Simulation summary

rocksalt ScS in Fm-3m, no. 225, Te substituting for S, 1-in-16 replacement | r2SCAN+SOC | near-Fermi-level density of states (DOS, window half-width ≈ 0.4 eV) 0.542 states/eV per atom
Cu2 Sn1 Te3 in Cm, no. 8, Si substituting for Cu, 1-in-10 replacement | r2SCAN+SOC | near-Fermi-level density of states (DOS, window half-width ≈ 0.4 eV) 0.346 states/eV per atom
Hf2TaNb3C6 in P-3m1, neutral Nb vacancy (site 2 of 2), 48-atom cell | DFT-PBEsol | near-Fermi-level density of states (DOS, window half-width ≈ 0.4 eV) 0.285 states/eV per atom
Al1 Au4 Ga3 Sr2 in P-4m2, no. 115, neutral Ga vacancy (5-fold site), cell size N_atoms = 30 | r2SCAN+D4 | near-Fermi-level density of states (DOS, window half-width ≈ 0.4 eV) 0.425 states/eV per atom
Ca1 P2 Pd4 in P4_2/mnm, no. 136 | r2SCAN-L | near-Fermi-level density of states (DOS, window half-width ≈ 0.4 eV) 0.529 states/eV per atom
Sb3 Sr1 Zn3 in R-3, no. 148 | DFT-PBEsol (remark: doubtful) | near-Fermi-level density of states (DOS, window half-width ≈ 0.4 eV) 0.374 states/eV per atom
Al2 Co1 La1 Mg1 in P4/mmm, no. 123 | r2SCAN+rVV10 (remark: doubtful: the average over energy may be far from the value at the Fermi level itself, and can even change the other way) | near-Fermi-level density of states (DOS, window half-width ≈ 0.4 eV) 0.374 states/eV per atom
Ru3 Sc1 Sn2 in P-3m1, no. 164 | SCAN (remark: doubtful) | near-Fermi-level density of states (DOS, window half-width ≈ 0.4 eV) 0.475 states/eV per atom
ScZnGaAl in Pmmm, neutral Al-on-Ga antisite, 32-atom cell | DFT-PBEsol | near-Fermi-level density of states (DOS, window half-width ≈ 0.4 eV) 0.321 states/eV per atom
Al in I4/mmm, no. 139, Au substitutional, 1-in-36 replacement | DFT-PBEsol | near-Fermi-level density of states (DOS, window half-width ≈ 0.4 eV) 0.391 states/eV per atom
Al1 B4 Ti3 in Pmmm, no. 47 | r2SCAN+SOC | near-Fermi-level density of states (DOS, window half-width ≈ 0.4 eV) 0.417 states/eV per atom
Ga2 In2 S1 Te5 in Cm, no. 8, neutral In vacancy (next to 1 S and 3 Te), cell size N_atoms = 30 | DFT-PBEsol | near-Fermi-level density of states (DOS, window half-width ≈ 0.4 eV) 0.212 states/eV per atom
Fe4PtPd in F-43m, Au substituting for Fe, 3.12% Au | DFT-r2SCAN | near-Fermi-level density of states (DOS, window half-width ≈ 0.4 eV) 0.495 states/eV per atom | spin polarisation near the Fermi level -51.31 % | total magnetic moment per cell 92.95 μ_B | largest atomic spin magnetic moment 2.988 μ_B
D022 VAl3 in I4/mmm, Sb substituting for Al (site 2 of 2), 1 in 27 | OFR2 (remark: doubtful: the average over energy may be far from the value at the Fermi level itself, and can even change the other way) | near-Fermi-level density of states (DOS, window half-width ≈ 0.4 eV) 0.382 states/eV per atom
A15 Ta3Au in Pm-3n, Sc substituting for Ta, 16.7% Sc | DFT-PBEsol | near-Fermi-level density of states (DOS, window half-width ≈ 0.4 eV) 0.851 states/eV per atom
Al8 Fe1 Mn7 in Fd-3m, no. 227, pair in the far arrangement | HSE12s | near-Fermi-level density of states (DOS, window half-width ≈ 0.4 eV) 0.288 states/eV per atom | spin polarisation near the Fermi level -46.67 % | total magnetic moment per cell 55.49 μ_B | largest atomic spin magnetic moment 3.855 μ_B